Calculated properties

- m-HfO2, O-site S (S_O), O site type: 3 × Hf at mean 2.08 Å, spin polarization 0 μB at q = +6 and 1 μB at q = +5, metastable minimum used for q = +5: HSE06 hybrid DFT (remark: it has rearranged away from the named sites; the same atoms are lower as another defect; one charge is never the lowest (negative U); an unsure charge correction; the carrier changes its orbital on the way; such barriers missed their lab check, and real ones can be far lower) nonradiative electron capture barrier in the Marcus approximation, charge state +6 before capture 0.06 eV
- reaction Ti(CH3)* + H* → Ti* + CH4* on Si-terminated TiSi(210) (axes b < c < a): harmonic transition-state theory on rev-vdW-DF2 (remark: this method missed its lab check on barriers; the saddle is only one stage's, and another may be higher; DFT didn't follow the whole path) common logarithm of the rate constant of the forward reaction in s⁻¹ per site, at 200 °C and unit coverages 7.8, common logarithm of the rate constant of the forward reaction in s⁻¹ per site, at 300 °C and unit coverages 8.8, common logarithm of the rate constant of the forward reaction in s⁻¹ per site, at 400 °C and unit coverages 9.5, log10 of the site-normalized backward rate constant in s⁻¹ at unit coverages, 300 °C 11.2
- clean (100) surface of silicon with p(2×2) ordering of buckled dimers, Si atom (bonded to H and 3 N) of intact adsorbed SiH(NMe2)3, adsorbed at an areal density of 0.85/nm²: r2SCAN ΔSCF on r2SCAN+rVV10 geometries (remark: not checked against measurements; at best metastable, as a reacted form is lower) core-level Si 2p3/2 binding-energy shift (relative to Si bonded to H and 3 N in gaseous SiH(NMe2)3) 1.89 eV, initial-state part of the Si 2p3/2 shift (relative to Si bonded to H and 3 N in gaseous SiH(NMe2)3) 3.71 eV, final-state (screening) part of the Si 2p3/2 shift (relative to Si bonded to H and 3 N in gaseous SiH(NMe2)3) -1.82 eV
- ferroelectric o-phase (Pca21) Hf0.5Zr0.5O2 (111) layer between two grounded Ru (0001) contacts, 6 cation planes thick, ordered alloy, hcp Ru strained to fit the film, abrupt single-domain model, polarization counted from cubic fluorite, with 1/2 F added for each outermost cation at its top interface, polarized toward the top interface, planes counted from the interface that the polarization points away from: r2SCAN+rVV10 (remark: not checked against measurements) polar cation–anion offset (out of plane, cation plane no. 1) 0.17 Å, polar cation–anion offset (out of plane, cation plane no. 2) 0.20 Å, polar cation–anion offset (out of plane, cation plane no. 3) 0.19 Å, polar cation–anion offset (out of plane, cation plane no. 4) 0.19 Å, polar cation–anion offset (out of plane, cation plane no. 5) 0.19 Å, polar cation–anion offset (out of plane, cation plane no. 6) 0.09 Å